Calculated properties

CoMnNbHf in F-43m, no. 216 / r2SCAN meta-GGA / average DOS within approximately ±0.2 eV of the Fermi level: 0.493 states/eV per atom / average band velocity magnitude at EF: 3.697 10⁵ m/s / spin polarization ratio near the Fermi energy: 61.79 % / highest spin magnetic moment among all atomic sites: 1.409 μB